A C atom (in C6H18N3Zr; bonded to 3 H and N; one of 6 alike) of reacted Zr(NMe2)4 (split into C6H18FN3Zr (with F from the slab, on O and Si) and C2H6N (on Si)) on α-cristobalite SiO2(101) with 4.9 F per nm² (coverage 0.61 per nm²) was studied in PBEsol ΔSCF on r²SCAN+rVV10 geometries (remark: not checked against measurements; other products may be lower), where its core-level C 1s binding-energy shift (relative to C bonded to 3 H and N in gaseous Zr(NMe2)4, a mean over 8 such atoms) equals 1.08 eV. A C atom (bonded to 3 H and Si; one of 3 alike) of intact adsorbed SiMe4 on bare m-HfO2(001) surface (surface coverage 0.95 nm⁻²) was studied in r²SCAN ΔSCF on r²SCAN+rVV10 geometries (remark: not checked against measurements; the surface is metastable, as it has a lower form), where its core-level C 1s binding-energy shift (relative to C bonded to 3 H and Si in gaseous SiMe4) equals -0.07 eV, its initial-state part of the C 1s shift (relative to C bonded to 3 H and Si in gaseous SiMe4) equals 0.76 eV and its final-state (screening) part of the C 1s shift (relative to C bonded to 3 H and Si in gaseous SiMe4) equals -0.83 eV. A C atom (bonded to H and 2 C; one of 5 alike) of intact adsorbed aniline on bare α-Al2O3(0001) (coverage 0.73 per nm²) was studied in r²SCAN ΔSCF on r²SCAN+rVV10 geometries (remark: not checked against measurements), where its core-level C 1s binding-energy shift (relative to C bonded to H and 2 C in gaseous aniline, a mean over 5 such atoms) equals 0.81 eV, its initial-state part of the C 1s shift (relative to C bonded to H and 2 C in gaseous aniline, a mean over 5 such atoms) equals 1.65 eV and its final-state (screening) part of the C 1s shift (relative to C bonded to H and 2 C in gaseous aniline, a mean over 5 such atoms) equals -0.84 eV.